{"compound": "Rh2CuSi", "space_group": "Fm-3m", "method": "PET-OMAD-S (machine-learned potential)", "mean atomic volume [Å^3/atom]": 12.3}
{"compound": "CsKRb2Te2", "space_group": "P-3m1", "method": "GGA-PBEsol", "mean atomic volume [Å^3/atom]": 41.5}